{"formula": "SbInF6", "sg": "R-3", "case": "-2.25% biaxial strain in the (0001) plane, other dimensions held", "xc": "DFT-r2SCAN", "computed direct band gap [eV]": 3.911}
{"formula": "AgNiF₄", "sg": "P2₁/c", "case": "↑↓↑↓ spin order", "xc": "PBEsol+U", "max. atomic spin moment m_s [μ_B]": 1.838, "energy relative to the FM-initialized state [meV per Ni atom]": -32.94}
{"formula": "PdSnSe₄", "sg": "C2/m", "case": "C2/m symmetry prior to optimization", "xc": "rev-vdW-DF2", "lowest zone-center optical phonon frequency (negative if imaginary) [cm-1]": 76.64}
{"formula": "Cd2Pb2SSe2Te", "sg": "Amm2", "xc": "r2SCAN+D3(BJ)", "remark": "doubtful", "m_h* (harmonic average over directions) [mₑ]": 0.663}
{"formula": "CsRb2MnO4", "sg": "I-4", "xc": "DFT-HSE06", "max. atomic spin moment m_s [μ_B]": 1.797}
{"formula": "Co6BSn2", "sg": "P-62m", "case": "on the lattice of Co6BGe2", "xc": "DFT-PBEsol", "DOS near E_F (about ±0.2 eV) [states/eV per atom]": 1.079, "spin polarisation of the electronic states near the Fermi level [%]": -40.94, "max. atomic spin moment m_s [μ_B]": 0.864}
{"formula": "MgO", "xc": "DFT (LDA)", "m_h* (harmonic average over directions) [mₑ]": 0.860}
{"formula": "Ta₂W₃Ni", "sg": "C2", "case": "pressurized to 8 GPa", "xc": "DFT-PBEsol", "volume per atom [A^3/atom]": 15}
{"formula": "Ti₄AlN₃", "sg": "P6₃/mmc", "case": "ε_biax = +2.4% in the (0001) plane, all other strains zero", "xc": "MACE-MPA-0 (machine-learned potential)", "strain energy per atom [meV/atom]": 18.17, "average in-plane stress (σ_xx + σ_yy)/2 (tensile > 0) [GPa]": 10.11}
{"formula": "SnCd4Se4Te", "sg": "R3m", "case": "+2.4% biaxial strain in the (0001) plane, other dimensions held", "xc": "DFT-r2SCAN", "mean distance to the closest neighbouring atom [angstrom]": 2.926, "shortest Se–neighbor distance in the first coordination shell [angstrom]": 2.866, "first-shell Se bond distance (max.) [angstrom]": 3.021}
{"formula": "C2CdN2Se2", "sg": "P21/c", "xc": "HSE06+D3(BJ)", "effective mass of electrons [mₑ]": 0.87}
{"formula": "Fe₂Pt₅Zn", "sg": "I4/mmm", "case": "spin-unpolarized", "xc": "HSE12", "remark": "doubtful: it includes the strain energy of another functional's geometry", "energy difference E − E(FM start) [meV per Fe atom]": 3147}
{"formula": "Mg₂CuScS₄", "sg": "I-42m", "xc": "MACE-MPA-0 (machine-learned potential)", "K_0 [GPa]": 59}
{"formula": "Co8Fe4AlSi3", "sg": "Pm-3m", "case": "-1.5% biaxial strain in the (001) plane", "xc": "PBEsol+DMFT", "maximum dynamically screened moment of a d shell in the paramagnetic state [μ_B]": 2.489, "largest instantaneous d-shell magnetic moment [μ_B]": 2.710}
{"formula": "Rb₂TeO₂F₄", "sg": "I4/m", "case": "-1.5% [100] uniaxial strain", "xc": "DD-r2SCANH", "computed energy gap [eV]": 8.7}
{"formula": "TiRu₂RhAl₂", "sg": "P4mm", "xc": "DFT (LDA)", "DOS near E_F (about ±0.2 eV) [states/eV per atom]": 0.343}
{"formula": "ordered Sn₀.₅Ge₀.₅Se", "sg": "Pm", "case": "+0.75% [010] uniaxial strain", "xc": "r2SCAN+rVV10", "lattice parameter along the a axis [angstrom]": 9.037, "lattice constant b [angstrom]": 3.999, "c-axis length [angstrom]": 11.31, "density ρ [g/cm³]": 5.675, "mean distance to the closest neighbouring atom [angstrom]": 2.630, "shortest Se–neighbor distance in the first coordination shell [angstrom]": 2.539}
{"formula": "V₃Cr₅", "sg": "P4/mmm", "case": "+2% (110) biaxial strain", "xc": "DFT-r2SCAN", "relative change in the (110) interplanar spacing [%]": -2.059}
{"formula": "V2PdAu", "sg": "P4/mmm", "xc": "DFT-r2SCAN", "DOS near E_F (about ±0.2 eV) [states/eV per atom]": 1.005, "mean magnitude of the group velocity on the Fermi surface [10⁵ m/s]": 3.024, "Hill shear modulus [GPa]": 92.88, "Hill-averaged Young's modulus [GPa]": 242.3, "elastic constant C11 [GPa]": 272.6, "elastic constant C12 [GPa]": 197.4}
{"formula": "CaMg₂Hf₉C₃", "sg": "P-3m1", "xc": "MACE-MPA-0 (machine-learned potential)", "remark": "without LO-TO splitting", "highest optical phonon frequency at Γ [cm-1]": 462}
{"formula": "Co₂Ni₃Pt₅Cu₆", "sg": "P1", "case": "P1-type order, 47% pairs of dissimilar atoms", "xc": "DFT-HSE06", "net magnetic moment μ [μB per atom]": 0.5}
{"formula": "YRu₂GaC", "sg": "Cmcm", "xc": "PET-OMat-S (machine-learned potential)", "K_0 [GPa]": 151}
{"formula": "FeRh4ZnSn2", "sg": "P4/mmm", "xc": "HSE12", "remark": "not the ground state", "net magnetic moment μ [μB per atom]": 0.5}
{"formula": "Sc₂PSe", "sg": "Pmmn", "case": "lattice parameters set to Sc₂AsSe values", "xc": "DFT-r2SCAN", "elastic Debye temperature θ_D [K]": 450.4}
{"formula": "Cd₈Mg₂SeSTe₈", "sg": "P1", "xc": "DFT-r2SCAN", "lattice parameter along the a axis [angstrom]": 7.866, "lattice constant b [angstrom]": 9.107, "c-axis length [angstrom]": 10.11, "density ρ [g/cm³]": 5.224, "mean distance to the closest neighbouring atom [angstrom]": 2.716, "shortest Se–neighbor distance in the first coordination shell [angstrom]": 2.563}
{"formula": "GeIn₄STe₆", "sg": "P-3m1", "case": "-3% (0001) biaxial strain", "xc": "DFT (LDA)", "DOS near E_F (about ±0.4 eV) [states/eV per atom]": 0.358}
{"formula": "Ir₂PbB₂", "sg": "I4/mmm", "xc": "MN12-SX", "remark": "doubtful", "DOS near E_F (about ±0.2 eV) [states/eV per atom]": 0.380}
{"formula": "Pd₃Cu₂In₂", "sg": "R-3m", "case": "ε_biax = +1% in the (0001) plane, all other strains zero", "xc": "SevenNet-0 (machine-learned potential)", "strain energy per atom [meV/atom]": 2.684, "average in-plane stress (σ_xx + σ_yy)/2 (tensile > 0) [GPa]": 2.570}
{"formula": "In₂Sc₃GaN₆", "sg": "Pm", "xc": "GW (G₀W₀@r2SCAN)", "computed direct band gap [eV]": 2.567}
{"formula": "Zr₆FeCd₅", "sg": "Immm", "xc": "OFR2", "DOS near E_F (about ±0.4 eV) [states/eV per atom]": 0.783}
{"formula": "Hf₂TaMn₃", "sg": "R-3m", "xc": "MACE-MPA-0 (machine-learned potential)", "formation energy [eV atom⁻¹]": -0.3}
{"formula": "Ti₂SiGeO₈", "sg": "I-4m2", "xc": "MACE-MPA-0+D3(BJ) (machine-learned potential)", "remark": "without LO-TO splitting", "highest optical phonon frequency at Γ [cm-1]": 939}